First-principles data

- pristine Cu(111), reaction [C4H9S]* + Ru(tmm)(CO)3 → [C4H9S]Ru(tmm)(CO)2* + CO (Ru(tmm)(CO)3 = tricarbonyl(trimethylenemethane)ruthenium) at a full inhibitor layer of butanethiol (bound by BuSH → C4H9S* + ½ H2; 6.1 per nm²), A = 1.48 nm², P = 10 Pa: transition-state theory on r2SCAN+rVV10 (remark: not checked against measurements; from a constrained structure, not a true saddle; with estimated vibrations) lg(A/s⁻¹) for the forward reaction of the adsorbed reactant, T = 250 °C 12.6, base-10 logarithm of the unimolecular rate constant from the adsorbed state in s⁻¹ at 250 °C -59.9
- aminated monoclinic HfO2(001) with 3.8 × 10¹⁴ cm⁻² bridging NH2 and 3.8 × 10¹⁴ cm⁻² bridging OH, reaction HfCl4 → HfCl3* + Cl*, A = 1.06 nm², P = 10 Pa: transition-state theory on r2SCAN+rVV10 (remark: this method missed its lab check on sticking probabilities; a lower path may exist; the slab has a lower form; with estimated vibrations) lg(A/s⁻¹) for the forward reaction of the adsorbed reactant, T = 250 °C 12.7, base-10 logarithm of the unimolecular rate constant from the adsorbed state in s⁻¹ at 250 °C -3.5
- amorphous SiO2 surface bearing 4.1 OH groups per nm², reaction O-H* + RuCpEt(CO)2 → O-Ru(C5H5)(CO)2* + C2H6 (RuCpEt(CO)2 = dicarbonyl(cyclopentadienyl)(ethyl)ruthenium) at a full inhibitor layer of acetic acid (bound by AcOH + OH* → C2H3O2* + H2O; 3.4 per nm²), less one molecule per cell,, A = 1.45 nm², P = 10 Pa: transition-state theory on r2SCAN+rVV10 (remark: not checked against measurements; one patch of a glass that a learned potential made; the slab has a lower form; with estimated vibrations) lg(A/s⁻¹) for the forward reaction of the adsorbed reactant, T = 250 °C 12.9, base-10 logarithm of the unimolecular rate constant from the adsorbed state in s⁻¹ at 250 °C -2.5
- pristine Ru(0001), reaction [C3H5O]* + Ru(tmm)(CO)3 → [C3H5O]Ru(tmm)(CO)2* + CO (Ru(tmm)(CO)3 = tricarbonyl(trimethylenemethane)ruthenium) at a full inhibitor layer of acetone (bound by acetone → C3H5O* + ½ H2; 4.4 per nm²), less one molecule per cell,, A = 1.57 nm², P = 10 Pa: transition-state theory on r2SCAN+rVV10 (remark: not checked against measurements; a lower path may exist; from a constrained structure, not a true saddle; the top may be a constrained point on the way into the layer; with estimated vibrations) lg(A/s⁻¹) for the forward reaction of the adsorbed reactant, T = 250 °C 12.5, base-10 logarithm of the unimolecular rate constant from the adsorbed state in s⁻¹ at 250 °C 8.9
- amorphous MoO3 with 4.1 × 10¹⁴ OH/cm² (model of Mo native oxide), reaction [C5H4N]H* + Hf(NMe2)4 → [C5H4N]Hf(NMe2)3* + HNMe2 (Hf(NMe2)4 = tetrakis(dimethylamido)hafnium) at a full inhibitor layer of pyridine (bound by pyridine → C5H4N* + H*; 2.0 per nm²), A = 1.46 nm², P = 10 Pa: transition-state theory on r2SCAN+rVV10 (remark: not checked against measurements; from a constrained structure, not a true saddle; its electronic state is in doubt; one patch of a glass that a learned potential made; with estimated vibrations) lg(A/s⁻¹) for the forward reaction of the adsorbed reactant, T = 250 °C 11.8, base-10 logarithm of the unimolecular rate constant from the adsorbed state in s⁻¹ at 250 °C 10.2
- pristine W(110), reaction [C2H5O]* + Ru(tmm)(CO)3 → [C2H5O]Ru(tmm)(CO)2* + CO (Ru(tmm)(CO)3 = tricarbonyl(trimethylenemethane)ruthenium) at a full inhibitor layer of ethanol (bound by EtOH → C2H5O* + ½ H2; 6.7 per nm²), A = 1.48 nm², P = 10 Pa: transition-state theory on r2SCAN+rVV10 (remark: not checked against measurements; from a constrained structure, not a true saddle; with estimated vibrations) lg(A/s⁻¹) for the forward reaction of the adsorbed reactant, T = 250 °C 10.3, base-10 logarithm of the unimolecular rate constant from the adsorbed state in s⁻¹ at 250 °C -39.4
- wurtzite CoO(0001) with 5.7 bridging OH per nm² (a model of cobalt's native oxide), carrying the product of MoOF4 → MoOF3* + F*, reaction MoOF3* + H2 → MoHF3(OH)*, A = 1.40 nm², P = 10 Pa: transition-state theory on r2SCAN+rVV10 (remark: not checked against measurements; the precursor's own reaction is doubtful; with estimated vibrations) lg(A/s⁻¹) for the forward reaction of the adsorbed reactant, T = 250 °C 11.3, base-10 logarithm of the unimolecular rate constant from the adsorbed state in s⁻¹ at 250 °C -3.0
- clean (100) surface of TiN, reaction RuCpEt(CO)2 → Ru(C5H5)Et(CO)* + CO* (RuCpEt(CO)2 = dicarbonyl(cyclopentadienyl)(ethyl)ruthenium) at a full inhibitor layer of butanethiol (bound by BuSH → C4H9S* + ½ H2; 5.6 per nm²), A = 1.78 nm², P = 10 Pa: transition-state theory on r2SCAN+rVV10 (remark: not checked against measurements; a structure isn't fully relaxed; from a constrained structure, not a true saddle; its electronic state is in doubt; other bonds change too; the reference layer relaxed to a lower form; with estimated vibrations) lg(A/s⁻¹) for the forward reaction of the adsorbed reactant, T = 250 °C 12.0, base-10 logarithm of the unimolecular rate constant from the adsorbed state in s⁻¹ at 250 °C -39.8
- pristine Mo(110), reaction [C6H13S]* + Mo(CO)6 → [C6H13S]Mo(CO)5* + CO at a full inhibitor layer of hexanethiol (bound by HexSH → C6H13S* + ½ H2; 5.9 per nm²), A = 1.54 nm², P = 10 Pa: transition-state theory on r2SCAN+rVV10 (remark: not checked against measurements; from a constrained structure, not a true saddle; the top may be a constrained point on the way into the layer; with estimated vibrations) lg(A/s⁻¹) for the forward reaction of the adsorbed reactant, T = 250 °C 9.4, base-10 logarithm of the unimolecular rate constant from the adsorbed state in s⁻¹ at 250 °C -45.5
- amorphous Al2O3 surface bearing 7.2 OH groups per nm², reaction O-[C3H9Si]* + ZnEt2 → O-ZnEt* + [C3H9Si]Et (ZnEt2 = diethylzinc) at a full inhibitor layer of (dimethylamino)trimethylsilane (bound by SiMe3(NMe2) + H* → SiC3H9* + C2H7N; 2.7 per nm²), less one molecule per cell,, A = 1.11 nm², P = 10 Pa: transition-state theory on r2SCAN+rVV10 (remark: not checked against measurements; one patch of a glass that a learned potential made; the slab has a lower form; with estimated vibrations) lg(A/s⁻¹) for the forward reaction of the adsorbed reactant, T = 250 °C 13.2, base-10 logarithm of the unimolecular rate constant from the adsorbed state in s⁻¹ at 250 °C -10.3
- amorphous Ta2O5 surface bearing 4.7 OH groups per nm², reaction O-[C3H9Si]* + MoCl5 → O-MoCl4* + [C3H9Si]Cl at a full inhibitor layer of (dimethylamino)trimethylsilane (bound by SiMe3(NMe2) + H* → SiC3H9* + C2H7N; 3.9 per nm²), A = 1.27 nm², P = 10 Pa: transition-state theory on r2SCAN+rVV10 (remark: not checked against measurements; a higher saddle may lie on the way; an unconfirmed saddle; one patch of a glass that a learned potential made; other bonds change too; the slab has a lower form; with estimated vibrations) lg(A/s⁻¹) for the forward reaction of the adsorbed reactant, T = 400 °C 12.4
- Si(100) (2×1) reconstructed surface with every dimer atom capped by one H, reaction Si-H* + Mo(NtBu)2(NMe2)2 → Si-NMe2* + MoH(NtBu)2(NMe2) (Mo(NtBu)2(NMe2)2 = bis(tert-butylimido)bis(dimethylamido)molybdenum), A = 2.36 nm², P = 10 Pa: transition-state theory on r2SCAN+rVV10 (remark: this method missed its lab check on sticking probabilities; a lower path may exist; with estimated vibrations) lg(A/s⁻¹) for the forward reaction of the adsorbed reactant, T = 250 °C 13.3, base-10 logarithm of the unimolecular rate constant from the adsorbed state in s⁻¹ at 250 °C 4.4
- hydroxylated monoclinic ZrO2(-111), with 4.5 bridging OH per nm², carrying the product of Ru(dmbd)(CO)3 → Ru(dmbd)(CO)2* + CO, reaction Ru(dmbd)(CO)2* + H2 → Ru(dmbd)(CO)(H2)* + CO, A = 1.33 nm², P = 10 Pa: transition-state theory on r2SCAN+rVV10 (remark: not checked against measurements) lg(A/s⁻¹) for the forward reaction of the adsorbed reactant, T = 250 °C 12.8, base-10 logarithm of the unimolecular rate constant from the adsorbed state in s⁻¹ at 250 °C -4.4
- amorphous Si3N4 with 4.3 NH2 and 4.3 NH per nm², carrying the product of N-H* + Ru(EtCp)(NC4H4) → N-Ru(EtCp)* + pyrrole, reaction Ru(EtCp)* + H2 → RuH* + EtCpH, 1.16 nm² cell, gas at 10 Pa: transition-state theory on r2SCAN+rVV10 (remark: not checked against measurements; a lower path may exist; its edge-sharing tetrahedra may be unusually reactive; one patch of a glass that a learned potential made; the precursor's own reaction is doubtful; the saddle covers only part of the step; the slab has a lower form; with estimated vibrations) lg(A/s⁻¹) for the forward reaction of the adsorbed reactant, T = 250 °C 10.4, base-10 logarithm of the unimolecular rate constant from the adsorbed state in s⁻¹ at 250 °C 2.8
- H-terminated Si0.5Ge0.5(100)-(2×1) (one H per dimer atom), reaction Si-H* + SiCl4 → Si-Cl* + SiHCl3, A = 1.22 nm², P = 10 Pa: transition-state theory on r2SCAN+rVV10 (remark: this method missed its lab check on sticking probabilities; one random arrangement of the alloy; with estimated vibrations) lg(A/s⁻¹) for the forward reaction of the adsorbed reactant, T = 250 °C 12.0, base-10 logarithm of the unimolecular rate constant from the adsorbed state in s⁻¹ at 250 °C -3.2
- clean (110) surface of NiAl, reaction [C4H9S]* + Ru(EtCp)2 → EtCp* + [C4H9S]Ru(EtCp) (Ru(EtCp)2 = bis(ethylcyclopentadienyl)ruthenium) at a full inhibitor layer of butanethiol (bound by BuSH → C4H9S* + ½ H2; 6.5 per nm²), A = 0.92 nm², P = 10 Pa: transition-state theory on r2SCAN+rVV10 (remark: not checked against measurements; a surface atom is drawn up, over an unknown barrier; an inhibitor lifts off the surface, over an unknown barrier; crowded by its periodic images; from a constrained structure, not a true saddle; with estimated vibrations) lg(A/s⁻¹) for the forward reaction of the adsorbed reactant, T = 250 °C 14.0, base-10 logarithm of the unimolecular rate constant from the adsorbed state in s⁻¹ at 250 °C -37.4